Calculated properties

When a Mo substitutional on Ga in zincblende gallium(III) phosphide (M_tot = 2 μ_B at q = +1, M_tot = 1 μ_B at q = 0) is calculated with HISS, the mass-weighted displacement ΔQ between the charge states (+1/0) is 1.03 amu^½ Å and the largest displacement of an atom between the charge states (+1/0) is 0.03 Å.